Simulation summary

Q: What does PBE give for a neutral Ta vacancy in Ta2NbWAl12 [Pmmm] (32-atom cell) (remark: doubtful: the average over energy may be far from the value at the Fermi level itself, and can even change the other way)?
A: The DOS near EF (about ±0.4 eV) is 0.282 states/eV per atom.

Q: What does PBE give for tantalum niobium tungsten oxide (Ta₂NbWO₈) [P1̄, #2]?
A: The DOS near EF (about ±0.4 eV) is 0.440 states/eV per atom.

Task: estimate the PBEsol result for FeNiB2 [C2/m].
Answer: DOS near EF (about ±0.4 eV) 0.509 states/eV per atom, spin polarization around the Fermi energy -10.72 % and maximum spin magnetic moment on a single atom 0.520 Bohr magnetons

Q: What does PBEsol give for intermetallic Mg₃Cu₃Ag₂ [C222, #21]?
A: The DOS near EF (about ±0.4 eV) is 0.303 states/eV per atom and the mixing enthalpy with respect to C222 Mg₃Cu₅ and C222 Mg₃Ag₅ is 24.51 meV per atom.

Task: estimate the PBE result for a gold substitutional on nickel (site 2 of 2) in orthorhombic dinickel silicide (with 12.5% gold).
Answer: DOS near EF (about ±0.4 eV) 0.426 states/eV per atom

Q: What does optB88-vdW give for Pb substituting for Al (next to 4 Pt) in Pt3CuAl8 [Cmmm] (1 in 16)?
A: The DOS near EF (about ±0.4 eV) is 0.369 states/eV per atom.

Task: estimate the revTPSS result for niobium boride (Nb₃B₂) [P4/mbm, #127].
Answer: DOS near EF (about ±0.4 eV) 0.319 states/eV per atom

Task: estimate the r²SCAN result for palladium nickel silicide (PdNiSi) [P6̄2m, #189].
Answer: DOS near EF (about ±0.4 eV) 0.234 states/eV per atom